crystal; space group; system; functional; remark; γ_surf [J/m^2]
Pd6Ga8Al; R-3; (0001) surface, 10.3 Å film; HISS; doubtful: it includes the strain energy of another functional's geometry; 1.38
calcium copper oxychloride; I4/mmm; (100) surface plane, thickness t = 7.6 Å; HSEsol; doubtful: it includes the strain energy of another functional's geometry; 0.80
La₂RuPd; Fm3̄m; (110) surface plane, thickness t = 7.5 Å; PET-OMat-S (machine-learned potential); -; 0.83
Sc₂SbSe; Pmmn; (001) surface plane, thickness t = 6.9 Å; LDA; doubtful: it includes the strain energy of another functional's geometry; 1.12